DFT results

Q: What does RPBE on rescaled r²SCAN geometries give for a freestanding 1.78 nm thick membrane with (111) surface orientation, made of Ir (iridium) (Fm$\bar{3}$m, cubic) (8 atomic layers, with 7.8 F atoms/nm² adsorbed in an ordered layer on the top face, 300 K, current along [10-1]) (remark: not checked against measurements)?
A: The ballistic-limit G/W is 32.2 G₀/nm, the specific ballistic conductance G$_{b}$/A is 1.39 ×10¹⁵ S/m², the (G$_{bal}$/A)/(G$_{bal}$/A)_bulk is 0.697, the conductivity normalised by its bulk value at the same constant τ is 0.517 and the fraction of the adsorbate-free film's ballistic conductance along the same lattice direction is 0.821.

Task: estimate the r²SCAN result for a free-standing 0.31 nm thick (111) film of CoSi2 (Fm-3m) (3 atomic layers, both faces Si-terminated and cut 0.77 Å above the next Co layer, 300 K, current along [10-1]) (remark: not checked against measurements).
Answer: ballistic-limit G/W 4.43 G₀/nm, specific ballistic conductance G$_{b}$/A 1.12 ×10¹⁵ S/m², (G$_{bal}$/A)/(G$_{bal}$/A)_bulk 1.40 and conductivity normalised by its bulk value at the same constant τ 1.51